DFT-PBEsol run on hafnium tantalum germanide HfTaGe in I4/mmm, (001) surface, 14.6 Å film finished: surface energy per unit area = 1.96 J/m^2
PET-OMat-S (machine-learned potential) run on gold indium antimonide AuInSb in F-43m, (110) surface, 4.7 Å film finished: surface energy per unit area = 0.32 J/m^2
DFT (r2SCAN) run on Ir-Pt compound Ir5Pt in Cmmm, (100) surface, 7.7 Å film finished: surface energy per unit area = 2.99 J/m^2
DFT (r2SCAN) run on Ba-Mg-Pt compound BaMg5Pt2 in Immm, (010) surface, 4.1 Å film finished: surface energy per unit area = 0.80 J/m^2
DFT-PBEsol run on ordered Ta0.5Nb2.5W(100) slab in I4/mmm, 11.4 Å film finished: surface energy per unit area = 2.64 J/m^2
hybrid DFT (HSE06) run on hafnium zirconium nitride Hf3Zr6N in Cmc2_1, (010) surface, 8.4 Å film (remark: doubtful: it includes the strain energy of another functional's geometry) finished: surface energy per unit area = 1.91 J/m^2
PET-OMat-S (machine-learned potential) run on YScCSe in P63mc, (11-20) surface, 5.4 Å film finished: surface energy per unit area = 1.33 J/m^2
DFT (LDA) run on yttrium nickel borocarbide (YNi2B2C) in I4/mmm, (100) surface, 5.3 Å film (remark: doubtful: it includes the strain energy of another functional's geometry) finished: surface energy per unit area = 2.62 J/m^2
BEEF-vdW run on V-Ru compound V5Ru2 in C2/m, (100) surface, 4.6 Å film (remark: doubtful: it includes the strain energy of another functional's geometry) finished: surface energy per unit area = 3.16 J/m^2
PET-OMat-S (machine-learned potential) run on Co-Ga compound Co8Ga in I4/mmm, (001) surface, 3.5 Å film finished: surface energy per unit area = 2.33 J/m^2
DFT (r2SCAN) run on caesium lead triiodide (CsPbI3) in Cmcm, (110) surface, 9.0 Å film finished: surface energy per unit area = 0.15 J/m^2
r2SCAN+SOC run on Zr3Se2 in I4/mmm, (100) surface, 5.5 Å film (remark: doubtful: it includes the strain energy of another functional's geometry) finished: surface energy per unit area = 1.58 J/m^2
HISS run on ordered Cd0.4Zn0.6S0.2Se0.8(100) slab in C2, 9.1 Å film (remark: doubtful: it includes the strain energy of another functional's geometry) finished: surface energy per unit area = 0.77 J/m^2
TM run on Sr-Ag-Bi compound SrAgBi in F-43m, (110) surface, 10.0 Å film (remark: doubtful: it includes the strain energy of another functional's geometry) finished: surface energy per unit area = 0.67 J/m^2
DFT-PBEsol run on FePdNi4 in C2/m, (110) surface, 6.4 Å film finished: surface energy per unit area = 2.56 J/m^2
DFT-PBEsol run on La-Ir-Pd compound La2IrPd in P2_1/m, (010) surface, 6.5 Å film finished: surface energy per unit area = 1.22 J/m^2
DFT-PBEsol run on Co-Ni-Cu compound CoNi3Cu2 in P3m1, (11-20) surface, 7.4 Å film finished: surface energy per unit area = 2.49 J/m^2
r2SCAN+SOC run on Hf-Pd-Zn compound HfPd6Zn5 in Cmmm, (010) surface, 12.0 Å film (remark: doubtful: it includes the strain energy of another functional's geometry) finished: surface energy per unit area = 1.52 J/m^2
DFT-PBEsol run on gold bismuth antimonide Au3Bi5Sb in P31m, (10-10) surface, 11.7 Å film finished: surface energy per unit area = 0.54 J/m^2
r2SCAN+rVV10 run on V4Ru4Ni5 in I4/m, (100) surface, 4.6 Å film finished: surface energy per unit area = 3.28 J/m^2
PET-MAD-S 1.6 (machine-learned potential) run on Ru-Pt compound Ru4Pt3 in I4/mmm, (110) surface, 3.8 Å film finished: surface energy per unit area = 2.61 J/m^2
PET-MAD-S 1.6 (machine-learned potential) run on Ca-Pd-Ga compound Ca2Pd2Ga in C2/c, (100) surface, 4.8 Å film finished: surface energy per unit area = 0.90 J/m^2
r2SCAN-L run on Ta-Mo compound Ta4Mo3 in R-3m, (0001) surface, 19.6 Å film finished: surface energy per unit area = 2.84 J/m^2
DFT-PBEsol run on lanthanum copper fluoride LaCu2F6 in C2/m, (010) surface, 4.1 Å film finished: surface energy per unit area = 0.31 J/m^2
DFT (r2SCAN) run on ordered Rb0.5K0.5C(010) slab in Pnma, 14.3 Å film finished: surface energy per unit area = 0.29 J/m^2
r2SCAN+rVV10 run on magnesium tantalum nitride Mg2TaN3 in C2/m, (010) surface, 13.9 Å film (remark: doubtful: it includes the strain energy of another functional's geometry) finished: surface energy per unit area = 3.58 J/m^2
DFT (r2SCAN) run on HNiOCl in R3m, (010) surface, 9.7 Å film finished: surface energy per unit area = 0.39 J/m^2
SCAN+rVV10 run on Ti2Se3 in R-3c, (10-11) surface, 10.3 Å film (remark: doubtful: it includes the strain energy of another functional's geometry) finished: surface energy per unit area = 0.93 J/m^2
MACE-MPA-0 (machine-learned potential) run on Mg-La-Y compound MgLa2Y in C2/m, (100) surface, 5.2 Å film finished: surface energy per unit area = 0.68 J/m^2
hybrid DFT (HSE06) run on lithium beryllium nitride LiBeN in P2_1/c, (001) surface, 7.1 Å film finished: surface energy per unit area = 2.63 J/m^2
DFT (LDA) run on titanium palladium germanide TiPdGe in P-6m2, (11-20) surface, 6.4 Å film (remark: doubtful: it includes the strain energy of another functional's geometry) finished: surface energy per unit area = 2.01 J/m^2
DFT (LDA) run on Cu2In2Sb in C2/m, (100) surface, 17.2 Å film (remark: doubtful: it includes the strain energy of another functional's geometry) finished: surface energy per unit area = 0.62 J/m^2